Simulation summary

Within MACE-MPA-0 (machine-learned potential), the (100) face of Al₂BiSbO₈ (#65) (9.6 Å thick) is found to have an E_surf of 1.2 J m-2.

Within DFT-PBEsol, PdFeOTe (#129) is found to have a formation energy of -0.5 eV/atom.

Within HSEsol, a free-standing 2D crystal of ordered ZrS₀.₅Se₁.₅ (#31) (2-layer) (remark: doubtful) is found to have an electron affinity (EA) of 5.1 eV.

A Pb_Si center in BaCuSi₂P₃ (#11) (1-in-8 replacement) was studied in r²SCAN+rVV10, where its energy of substitution equals 1.7 eV.

Within hybrid DFT (HSE06), the (0001) surface of Nb2W5 (R-3m) (12.9 Å film) is found to have a workfunction of 4.3 eV.

Within PET-OMAD-S (machine-learned potential), Mo8Ru (I4/mmm) is found to have an arithmetic mean of the Voigt and Reuss shear moduli of 83.35 GPa, a modulus of elasticity (Hill average) of 226.2 GPa, an elastic modulus C11 of 392.3 GPa, an elastic modulus C12 of 199.6 GPa, an elastic modulus C13 of 198.5 GPa and an elastic modulus C33 of 396.8 GPa.

AgZn₄ (#12) was studied in MACE-MPA-0 (machine-learned potential), where its formation energy equals 0.0 eV/atom.

A V_Ti× center in Zr₂TiNbN₄ (#99) (32 atoms/cell) was studied in hybrid DFT (HSE06), where its average DOS within approximately ±0.4 eV of the Fermi level equals 0.301 states/eV per atom.